Calculated properties

| crystal | case | theory | remark | smallest bond length d(Co–Co) [Å] | maximum Co–Co bond length [Å] | Co–C(ads) bond length [Å] |
|---|---|---|---|---|---|---|
| bare Co(0001) | surface Co atom (bonded to 9 Co, and to C of the adsorbate; level with the adsorbate-free surface's top heavy atom) beside intact adsorbed PhSH, coverage 1.19 per nm² | r²SCAN+rVV10 | at best metastable, as a reacted form is lower | 2.38 | 2.54 | 2.03 |